First-principles data

When the reaction Hf* + 4 F* + 2 Zn(C2H5)2(g) → Hf vacancy + HfF2(C2H5)2(g) + 2 ZnF(C2H5)(g) at a top Hf atom (originally bonded to already come out onto the surface, 6.3 Å from its site, and has 6 F) on fluorinated (-111)-oriented slab of monoclinic HfO2 with 18.3 × 10¹⁴ fluorine atoms per cm² (reconstructed surface, 1.31 nm² cell) is calculated with RPBE//r2SCAN+rVV10 (remark: r2SCAN+rVV10 missed its lab check on which materials etch; the surface has many rebuilt forms, and lower ones may exist; the surface is metastable, as it has a lower form), the overall reaction energy per atom removed is 3.30 eV.
We ran rev-vdW-DF2//r2SCAN+rVV10 on the reaction Al* + 3 F* + 2 pyridine(g) → Al vacancy + AlF3(py)2(g) (py = pyridine) at a top Al atom (originally bonded to 2 O and 2 F) on a-Al2O3 with an areal fluorine density of 7.2×10¹⁴ cm⁻² (A = 1.11 nm² per surface cell) (remark: not checked against measurements; one patch of a glass that a learned potential made; the surface is metastable, as it has a lower form) and found that its overall reaction energy per atom removed is 0.16 eV.
We ran HSE06-D3(BJ)//r2SCAN+rVV10 on the reaction Zr* + 4 F* + 4 Sn(acac)2(g) → Zr vacancy + Zr(acac)4(g) + 4 SnF(acac)(g) at a top Zr atom (originally bonded to 6 F) on β-ZrF4(-111) (1.80 nm² cell) (remark: r2SCAN+rVV10 missed its lab check on which materials etch) and found that its overall reaction energy per atom removed is 1.67 eV.
When the reaction Zr* + 4 F* + 4 Al(CH3)3(g) → Zr vacancy + Zr(CH3)4(g) + 4 AlF(CH3)2(g) at a top Zr atom (originally bonded to 6 F) on β-ZrF4(100) (1.54 nm² cell) is calculated with r2SCAN+rVV10 (remark: this method missed its lab check on which materials etch), the overall reaction energy per atom removed is 4.78 eV.
When the reaction Ga* + 3 HCl(g) + CO(g) → Ga vacancy holding 3 H + GaCl3(CO)(g) at a top Ga atom (originally bonded to 3 O) on pristine β-Ga2O3(010) (A = 1.37 nm² per surface cell) is calculated with RPBE//r2SCAN+rVV10 (remark: not checked against measurements; the surface is metastable, as it has a lower form), the overall reaction energy per atom removed is -4.09 eV.
We ran ωB97M-V//r2SCAN+rVV10 on the reaction Y* + 3 F* + 2 CH4(g) → Y vacancy + YF(CH3)2(g) + 2 HF(g) at a top Y atom (originally bonded to 8 F) on (010) surface of YF3 (A = 1.66 nm² per surface cell) (remark: r2SCAN+rVV10 missed its lab check on which materials etch) and found that its overall reaction energy per atom removed is 12.08 eV.
We ran HSE06-D3(BJ)//r2SCAN+rVV10 on the reaction La* + 3 F* + 2 Sn(acac)2(g) → La vacancy + LaF(acac)2(g) + 2 SnF(acac)(g) at a top La atom (originally bonded to 9 F) on (0001) surface of LaF3 (A = 1.33 nm² per surface cell) (remark: r2SCAN+rVV10 missed its lab check on which materials etch) and found that its overall reaction energy per atom removed is 4.67 eV.
When the reaction In* + 3 F* + SiI4(g) → In vacancy + InF2I(g) + SiFI3(g) at a top In atom (originally bonded to 3 O and 3 F) on surface-fluorinated bixbyite In2O3(111) (F coverage: 3.4 atoms/nm²) (A = 1.78 nm² per surface cell) is calculated with HSE06-D3(BJ)//r2SCAN+rVV10 (remark: r2SCAN+rVV10 missed its lab check on which materials etch), the overall reaction energy per atom removed is 4.64 eV.
When the reaction Zn* + 2 F* + 2 pyridine(g) → Zn vacancy + ZnF2(py)2(g) (py = pyridine) at a top Zn atom (originally bonded to 5 F) on ZnF2(110) (1.65 nm² cell) is calculated with HSE06-D3(BJ)//r2SCAN+rVV10 (remark: not checked against measurements), the overall reaction energy per atom removed is 1.55 eV.
When the reaction Hf* + 4 F* + SiI4(g) → HfF3I(g) + SiFI3(g) at the added Hf atom (originally bonded to 6 F) on HfF4 (100) with one HfF4 unit added (A = 1.52 nm² per surface cell) is calculated with HSE06-D3(BJ)//r2SCAN+rVV10 (remark: r2SCAN+rVV10 missed its lab check on which materials etch), the overall reaction energy per atom removed is 1.54 eV.
We ran ωB97M-V//r2SCAN+rVV10 on the reaction Mg* + 2 Cl* + 2 Hacac(g) → Mg vacancy + Mg(acac)2(g) + 2 HCl(g) at a top Mg atom (originally bonded to 5 Cl) on (10-14) surface of MgCl2 (A = 1.56 nm² per surface cell) (remark: r2SCAN+rVV10 missed its lab check on which materials etch) and found that its overall reaction energy per atom removed is 2.18 eV.
When the reaction Al* + 3 F* + 3 HCl(g) → Al vacancy + AlCl3(g) + 3 HF(g) at a top Al atom (originally bonded to 5 F) on α-AlF3(11-20) surface (A = 1.39 nm² per surface cell) is calculated with r2SCAN+rVV10 (remark: this method missed its lab check on which materials etch), the overall reaction energy per atom removed is 4.95 eV.
When the reaction In* + 3 F* + SiBr4(g) → In vacancy + InF2Br(g) + SiFBr3(g) at a top In atom (originally bonded to 6 F) on (01-12) surface of InF3 (A = 1.17 nm² per surface cell) is calculated with ωB97M-V//r2SCAN+rVV10 (remark: r2SCAN+rVV10 missed its lab check on which materials etch), the overall reaction energy per atom removed is 3.45 eV.
We ran rev-vdW-DF2//r2SCAN+rVV10 on the reaction Ga* + 3 F* + 3 HCl(g) → GaCl3(g) + 3 HF(g) at the added Ga atom (originally bonded to 6 F) on GaF3(01-12) with one added GaF3 unit (2.01 nm² cell) (remark: r2SCAN+rVV10 missed its lab check on which materials etch) and found that its overall reaction energy per atom removed is 1.05 eV.
When the etch reaction MgF2(s) + CH4(g) → MgF(CH3)(g) + HF(g) of bulk MgF2 in P42/mnm is calculated with r2SCAN+rVV10, the overall reaction energy per atom removed is 6.42 eV.
We ran r2SCAN+rVV10 on the reaction Co* + 2 Cl* + PEt3(g) → Co vacancy + CoCl2(PEt3)(g) at a top Co atom (originally bonded to 5 Cl) on (10-14) surface of CoCl2 (A = 1.49 nm² per surface cell) (remark: not checked against measurements; another spin state is close in energy) and found that its overall reaction energy per atom removed is 1.18 eV.
We ran RPBE//r2SCAN+rVV10 on the reaction Zn* + 2 F* + 2 SiI4(g) → Zn vacancy + ZnI2(g) + 2 SiFI3(g) at a top Zn atom (originally bonded to 4 F and 1 O) on fluorinated hexagonal wurtzite (P6_3mc) ZnO(10-10) with 11.9 F/nm² (A = 1.34 nm² per surface cell) (remark: r2SCAN+rVV10 missed its lab check on which materials etch; the surface is metastable, as it has a lower form) and found that its overall reaction energy per atom removed is -1.30 eV.
We ran HSE06-D3(BJ)//r2SCAN+rVV10 on the reaction Hf* + 4 F* + Hhfac(g) → Hf vacancy + HfF3(hfac)(g) + HF(g) at a top Hf atom (originally bonded to already come out onto the surface, 6.3 Å from its site, and has 6 F) on fluorinated monoclinic HfO2(-111), with 18.3 F per nm² (in a rebuilt form of the surface, 1.31 nm² cell) (remark: r2SCAN+rVV10 missed its lab check on which materials etch; the surface has many rebuilt forms, and lower ones may exist; the surface is metastable, as it has a lower form) and found that its overall reaction energy per atom removed is 2.53 eV.
When the etch reaction ScF3(s) + 2 HI(g) → ScFI2(g) + 2 HF(g) of ScF3 (bulk) in Pm-3m is calculated with r2SCAN+rVV10, the overall reaction energy per atom removed is 4.14 eV.
We ran r2SCAN+rVV10 on the reaction Co* + 2 HCl(g) + 2 CO(g) → CoCl2(CO)2(g) + H2(g) at the added Co atom (originally bonded to 3 Co) on Co(0001) with one atom added on the surface (A = 1.31 nm² per surface cell) (remark: not checked against measurements; another spin state is close in energy) and found that its overall reaction energy per atom removed is -1.90 eV.
We ran rev-vdW-DF2//r2SCAN+rVV10 on the reaction Al* + 3 F* + SiBr4(g) → Al vacancy + AlF2Br(g) + SiFBr3(g) at a top Al atom (originally bonded to 4 F and 2 O) on amorphous AlOF model (reconstructed surface, 1.39 nm² cell) (remark: r2SCAN+rVV10 missed its lab check on which materials etch; one site of one small amorphous model) and found that its overall reaction energy per atom removed is 4.43 eV.
When the reaction La* + 3 Cl* + PMe3(g) → La vacancy + LaCl3(PMe3)(g) at a top La atom (originally bonded to 8 Cl) on (10-10) surface of LaCl3 (A = 1.96 nm² per surface cell) is calculated with RPBE//r2SCAN+rVV10 (remark: not checked against measurements), the overall reaction energy per atom removed is 1.38 eV.
We ran HSE06-D3(BJ)//r2SCAN+rVV10 on the reaction Cu* + 2 Cl* + 2 C2H6(g) → Cu vacancy + Cu(C2H5)2(g) + 2 HCl(g) at a top Cu atom (originally bonded to 4 Cl) on (001) surface of CuCl2 (A = 1.67 nm² per surface cell) (remark: r2SCAN+rVV10 missed its lab check on which materials etch; a lower magnetic state may exist; its electronic state is in doubt) and found that its overall reaction energy per atom removed is 6.78 eV.
When the reaction Sn* + 4 F* + 2 HCOOH(g) → Sn vacancy + SnF2(HCOO)2(g) + 2 HF(g) at a top Sn atom (originally bonded to 5 O and 1 F) on fluorinated rutile SnO2(110), with 9.3 F per nm² (1.29 nm² cell) is calculated with ωB97M-V//r2SCAN+rVV10 (remark: r2SCAN+rVV10 missed its lab check on which materials etch; sensitive to the slab's thickness), the overall reaction energy per atom removed is 5.50 eV.